First-principles data

crystal, symmetry, case, method, remark, result
3C-silicon carbide, -, "F substitutional on C (FC), net charge +2, 1 unpaired e⁻, 1E20 defects/cc, free-carrier scattering omitted", r2SCAN + T-matrix and Boltzmann transport, "this method missed its lab check on dopants that give free carriers; the defect's scattering is probably a little low; leaves out scattering by the defect's spin or reorientation; may not be converged in the phonon mesh; rough, as an atom is too loosely held to be harmonic", lattice thermal conductivity at 300 K with a boundary scattering length of 20 nm 29.3 W/(m·K); lattice thermal conductivity at 300 K with a boundary scattering length of 100 nm 62.0 W/(m·K); lattice thermal conductivity at 300 K with a boundary scattering length of 1000 nm 97.5 W/(m·K)
C (carbon), "Fd-3m, No. 227", "Mg at a substitutional site adjacent to N at a substitutional site (MgC–NC), ground-state structure at each charge state q", DD-r2SCAN, -, "relaxation volume in charge state 0 9.9 Å³; biaxial strain coefficient of the defect formation energy ((001) plane, tensile positive), lowest value over all orientations, charge state 0 -548 meV/%; (dE_f/dε_∥)_max over orientations, (001) biaxial strain, tension positive, q = 0 -500 meV/%; rate of change of the formation energy with uniaxial-stress tensile strain along [110], q = 0, lowest value over orientations -282 meV/%; strain sensitivity of the defect formation energy under [110] uniaxial tensile stress, signed maximum over orientations (q = 0) -220 meV/%"
c-boron nitride, -, "C substitutional on N adjacent to a Mg substitutional on B (CN–MgB), charge +1, spin 1/2, about C1 symmetry, nucleus: N with 4 B at 1.55 to 1.57 Å, 2.39 Å from the atom with the most spin", HSE06 hybrid DFT, probably depends on the cell's size, ¹⁴N isotropic hyperfine coupling constant 4.84 MHz; ¹⁴N anisotropic hyperfine constant b (A∥ = a + 2b) 3.94 MHz; e²Qq/h (¹⁴N) 0.49 MHz; η_EFG 0.03; ∫(ρ↑ − ρ↓) dV over the atom's Voronoi cell 0.061 electrons; s-orbital spin population in the atom's PAW sphere 0.003 electrons
OH-terminated α-cristobalite SiO2(101) with 4.9 OH nm⁻² as single silanols, -, "reaction O-SiH2(NHtBu)* + NH2 → O-SiH(NHtBu)* + NH3 (hydrogen abstraction by a radical; following O-H* + SiH2(NHtBu)2 → O-SiH2(NHtBu)* + tBuNH2; the grafted Si is bonded to one O of the surface), simulation box cross-sectional area: 1.63 nm2", rev-vdW-DF2//r2SCAN+rVV10, not checked against measurements; depends by tenths of an eV on whether the radical is hydrogen-bonded; depends on whether the radical takes a hydrogen bond, "reaction barrier with respect to the adsorbed initial state 0.25 eV; TS energy relative to isolated reactants -0.22 eV; reverse energy barrier from the product state before desorption 1.34 eV; overall barrier Eb (biggest climb from any state to a downstream state, up to and including desorption) 0.62 eV"
TiSi2 (titanium disilicide), "P6222, No. 180", "C40-type, [0001] tensile loading, transverse and shear stresses relaxed", r2SCAN meta-GGA, -, "lowest vibrational frequency of a small supercell strained 10% in tension (rigid translations removed, imaginary shown as negative) 2.46 THz"
HfF4 + SiCl4 → HfClF3 + SiCl3F (gas-phase ligand exchange), -, -, ωB97X-D3(BJ), -, "Hf–F bond distance (reacting bond, first reactant) 1.90 angstrom; Mayer bond order (MBO) of the reactive Hf–F bond in the first reactant 0.98; Hf partial charge in the first reactant (Hirshfeld scheme) 1.07 e; length of the reacting Si–Cl bond in the second reactant 2.02 angstrom; Si–Cl Mayer bond order in the second reactant (reacting bond) 1.25; charge on the silicon centre in the second reactant by Hirshfeld partitioning 0.34 e"
ferroelectric orthorhombic hafnium oxide, -, "C substitutional on O adjacent to a Mg substitutional on Hf (CO–MgHf), charge +1, spin 1/2, on the O site with 3 Hf at a mean 2.10 Å, about C1 symmetry, nucleus: Mg with 6 O at 1.96 to 2.34 Å and 1 C at 2.22 Å, part of the defect, 2.22 Å from the atom with the most spin", HSE06 hybrid DFT, the electron may be partly the host's own; the isotropic part lacks core polarization, smallest-magnitude principal value of the ²⁵Mg hyperfine tensor 1.05 MHz; principal value of A(²⁵Mg) with the second-largest magnitude -1.14 MHz; principal value of A(²⁵Mg) with the greatest magnitude 1.17 MHz
monoclinic zirconia, "P21/c, No. 14", "As substitutional on Zr (AsZr), M_tot = 0 μ_B at q = +1, M_tot = 1 μ_B at q = 0", r2SCAN meta-GGA, one charge is never the lowest (negative U); this method missed its lab check, ε(0/+) − Ev 2.02 eV; Ec − ε(0/+) 2.14 eV
amorphous In-Ga-O with In:Ga = 3:1, -, "In atom (bonded to 5 O; 3.40 Å from the defect) at an O vacancy holding two H (charge +2; as one H on metal and a hydroxyl; the missing O was bonded to 3 In and 1 Ga; nearest metals In at 2.1 Å, Ga at 2.2 Å, In at 2.2 Å, In at 2.5 Å and In at 3.4 Å)", r2SCAN meta-GGA, "such values missed their lab check, which had only other elements; a learned potential made the glass", C_Q(¹¹⁵In) 285 MHz; quadrupolar asymmetry 0.56
Ca/Nb co-doped orthorhombic Pbcn HfO2 with 6.25% Ca and 12.5% Nb on the cation sites, -, "σ = 0, single SQS configuration, Hf26Nb4Ca2O64", r2SCAN+rVV10, not checked against measurements, computed band gap (counting any defect levels) 3.6 eV
amorphous Ga-Zn oxide (Ga:Zn = 5:1), -, "O atom (bonded to 3 Ga; 2.75 Å from the defect) at an O vacancy holding two H (charge +2; as one H on metal and a hydroxyl; the missing O was bonded to 3 Ga; nearest metals Ga at 1.6 Å, Ga at 2.6 Å, Ga at 3.0 Å, Ga at 3.3 Å and Ga at 3.3 Å)", r2SCAN meta-GGA, "not checked against measurements; a learned potential made the glass; without the cell's charged background, about 0.2 eV higher per unit of positive charge; with the core hole its sign may differ", initial-state O 1s core-level shift (CLS) from the mean O binding energy in the defect-free film 0.58 eV; initial-state oxygen 1s core-electron binding energy minus that of the same atom without the defect 0.25 eV
Ta2Si (ditantalum silicide), "I4/mcm, No. 140", "free-standing [110] NW (diameter 0.65 nm), 18 atoms per unit cell, composition Ta12Si6", RPBE on rescaled r2SCAN geometries, -, Fermi-level density of states D(EF) after broadening (EF lying in the energy gap) 0.327 states/(eV atom)
CH3(ads) → CH2(ads) + H(ads) on Ti5Si3(0001) with mixed Si/Ti termination, -, -, optB88-vdW//rev-vdW-DF2, the same calculation in rev-vdW-DF2 missed its lab check; the program warned about an electronic state, activation energy (Ea) relative to the adsorbed reactant state 1.14 eV
amorphous phase of In-Ga-Zn-O with 10:1:1 cation stoichiometry, -, "In atom (with a share of the trapped electrons; neighbours O at 2.19, 2.19, 2.20 and 2.24 Å; nearest metal In at 3.01 Å; 2.76 Å from the defect) at interstitial H (charge -1; as a hydroxyl; nearest metals Ga at 2.7 Å, Zn at 2.7 Å, In at 2.8 Å, In at 3.0 Å and In at 3.2 Å)", LAK ΔSCF on r2SCAN geometries, "not checked against measurements; a learned potential made the glass; it may ionize in a larger cell; metals trap two of the electrons, and in HSE06 such forms are almost never as stable as charge +1; includes a lasting rearrangement of the glass; without the cell's charged background, about 0.2 eV higher per unit of positive charge", In 3d core-level shift (CLS) from the mean In binding energy in the pristine film -0.32 eV
alpha-alumina, -, "C substitutional on O adjacent to a Ge substitutional on Al (CO–GeAl), charge +1, spin 1, about C1 symmetry, nucleus: Al with 5 O at 1.79 to 1.99 Å and 1 C at 2.19 Å, 2.19 Å from the atom with the most spin", r2SCAN on HSE06 geometries, the isotropic part lacks core polarization, isotropic hyperfine parameter a for ²⁷Al 18.5 MHz; ²⁷Al dipolar hyperfine coupling b (A∥ = a_iso + 2b) 5.49 MHz
RuCl4 + SiH2Cl2 → RuHCl3 + SiHCl3 (gas-phase ligand exchange), -, -, transition-state theory with Eckart tunneling on r2SCAN-D4//ωB97X-D3(BJ), not checked against measurements; a ground state's spin is unsure, "log10 k at 100 °C (high-pressure limit, k in cm³ molecule⁻¹ s⁻¹) -23.8; log10 k at 200 °C (high-pressure limit, k in cm³ molecule⁻¹ s⁻¹) -22.0; log10 k at 300 °C (high-pressure limit, k in cm³ molecule⁻¹ s⁻¹) -20.8; log10 k at 400 °C (high-pressure limit, k in cm³ molecule⁻¹ s⁻¹) -19.9"